DFT results

clean Ru(0001), ordered monolayer of the phosphonic acid C6H7O3P (R-PO(OH)2 → RPO3H* + ½ H2, R = phenyl), Γ = 3.17 molecules nm⁻², 1/cell by rev-vdW-DF2 (remark: not checked against measurements) → reaction energy per molecule relative to the uncoated surface and gas-phase molecules (negative = favorable) -2.29 eV, ΔE$_{rxn}$ per unit area (vs uncoated surface + gas, negative if exothermic) -7.3 eV/nm², WF of the uncoated surface 5.38 eV
gas-phase dissociative electron attachment e⁻ + ScH(NHMe)2 → Sc(NHMe)2 + H⁻ by B2GP-PLYP-D3(BJ)//ωB97X-D3(BJ) (remark: not checked against measurements) → 0 K thermochemical threshold energy 2.59 eV
F–Si(100)(2×1) with one Si–F bond per dimer atom, surface Si atom (bonded to F and 2 Si, and to O of the adsorbate; 1.4 Å below the adsorbate-free surface's top heavy atom) beside reacted CoCp(CO)2 (inserted into a surface Si-Si bond), coverage = 0.85/nm2 by r2SCAN on r2SCAN+rVV10 geometries (remark: other products may be lower) → ground-state Bader charge of Si 1.53 e, final-state Bader charge of Si, including the core-hole charge 0.88 e
the head-to-tail 90° domain wall on (011) in polar orthorhombic (Pca21) HfO2, a twin that exchanges b and c, by the operation (a,c,b) by r²SCAN (remark: not checked against measurements) → σ$_{DW}$ 320.2 mJ/m², E$_b$ for whole-wall migration by one step, oxygen staying within its cation tetrahedron 14.3 mJ/m², polarization jump across the domain wall, O kept within its cation tetrahedron 73.9 μC/cm²
InGaZnO$_4$ in the amorphous phase, O atom (bonded to 1 In and 2 Ga; 3.22 Å from the defect) at interstitial H (charge +1; as a hydroxyl; nearest metals In at 2.5 Å, In at 2.7 Å, Ga at 2.7 Å, Ga at 2.9 Å and In at 3.1 Å) by r²SCAN (remark: not checked against measurements; a learned potential made the glass; without the cell's charged background, about 0.2 eV higher per unit of positive charge; with the core hole its sign may differ) → O 1s BE shift (initial state only) vs. mean O BE of the defect-free film 0.33 eV, change in the atom's initial-state O 1s binding energy on introducing the defect 0.03 eV
(101)-oriented α-cristobalite SiO$_2$ with a single-silanol surface concentration of 4.9 × 10¹⁴ cm⁻², C atom (in C6H14O3V; bonded to H, O and 2 C; one of 2 alike) of the adsorbed product of the step O-H* + VO(OiPr)3 → O-VO(OiPr)2* + iPrOH, coverage = 0.61/nm2 by PBEsol ΔSCF on r2SCAN+rVV10 geometries (remark: its lab check passed, but had no case like this; the product may have lower forms) → carbon 1s ionisation energy referred to the adsorbate-free surface's vacuum level after calibration against a single measured line 292.17 eV
the gas-phase ion-pair formation e⁻ + SnH2(CF3) → SnH2⁺ (as loosely held pieces) + CF3⁻ + e⁻ by PBE0-D3(BJ)//ωB97X-D3(BJ) (remark: not checked against measurements) → 0 K thermochemical threshold energy 7.87 eV
4-atom palladium cluster on the (111) surface of copper, lowest-energy structure found, unreacted with the surface by PBEsol (remark: the same calculation in r2SCAN+rVV10 missed its lab check; a larger cell may hold a lower, longer shape) → −E$_{form}$ per atom of the adsorbed cluster, relative to isolated adatoms (positive = stable) 0.41 eV, energy to remove one atom from the cluster as an isolated adatom 0.65 eV, E/atom above the bulk metal 0.56 eV, average binding energy per atom of the supported cluster, free-atom reference (positive = bound) 3.88 eV, energy required to break up into separate 2- and 2-atom clusters on the surface 0.84 eV
AlSb (F-43m, no. 216), twin lamella with a thickness of 3d (d = interplanar spacing) on (111), two interfaces together, periodic repeat of 54 Å by TASK on r2SCAN geometries (remark: not checked against measurements; a shift away from the gap comes only from the repetition) → theoretical band gap reduction -0.003 eV, valence band maximum relative to that of the perfect crystal 0.017 eV, conduction band offset relative to the perfect crystal (positive upward) 0.021 eV
aqueous conversion of [Fe(C3H2O4)(H2O)4] (octahedral, quintet, ligand bound by 2 carboxyl O) to [Fe(C3H2O4)(H2O)5] (octahedral, quintet, ligand bound by 1 carboxyl O), balanced by liquid water; ligand, in any protonation state: malonate by LC-ωPBE-D3(BJ)/SMD//B3LYP-D4 with no outer waters (remark: not checked against measurements) → standard Gibbs free energy change at 25 °C 27.3 kJ mol⁻¹
ZrN (Fm-3m, no. 225), Na in solid solution, chemical potentials bounded by the elemental phases or spontaneous vacancy formation, competing compounds not considered by PBEsol on r2SCAN geometries (remark: not checked against measurements) → activation energy for interstitial diffusion at equilibrium under Zr-rich conditions, referenced to the most stable site 8.04 eV, activation energy for interstitial diffusion at equilibrium under N-rich conditions, referenced to the most stable site 11.01 eV
amorphous In-Ga-Zn-O (In:Ga:Zn = 1:3:2), Zn atom (bonded to 4 O; 3.28 Å from the defect) at an O vacancy holding one H (charge +1; as H on metal; the missing O was bonded to 2 Ga and 1 Zn; nearest metals Ga at 1.7 Å, Zn at 1.9 Å, Ga at 2.1 Å, Ga at 2.9 Å and In at 3.5 Å) by HSE06 on r2SCAN geometries (remark: such values missed their lab check; a learned potential made the glass) → ⁶⁷Zn quadrupole coupling constant (C_Q) 23.2 MHz
Al(C$_2$H$_5$)$_3$I* → Al(C$_2$H$_5$)$_3$* + I* on the Al-terminated Al$_3$Ti(110) surface by RPBE//rev-vdW-DF2 (remark: only an estimate, as no saddle converged; a reactant or product has no intact minimum) → barrier height from the adsorbed reactant to the transition state 0.28 eV
gas-phase reaction GeH3(iPr) → GeH3 + iPr by ωB97M(2)//PBE0-D3(BJ) → BDE at 298 K 306.0 kJ mol⁻¹
TaAs (I4$_1$md, no. 109) by PBEsol + non-self-consistent spin-orbit coupling on rescaled r2SCAN geometries (remark: not checked against measurements) → bulk Sharvin conductance per unit area in the [001] direction at 300 K 0.0195 ×10¹⁵ S/m²
gaseous PbS, name: lead monosulfide by binary-encounter-Bethe (BEB) theory on Hartree-Fock orbitals with an ωB97M-V threshold (remark: not checked against measurements; too low, as an outer core shell is left out) → total ionisation cross section σ$_{ion}$ for 70 eV electrons 8.93 Å², total ionisation cross section σ$_{ion}$ for 100 eV electrons 7.99 Å², total ionisation cross section σ$_{ion}$ for 200 eV electrons 5.63 Å², total ionisation cross section σ$_{ion}$ for 500 eV electrons 3.02 Å², total ionisation cross section σ$_{ion}$ for 1000 eV electrons 1.76 Å²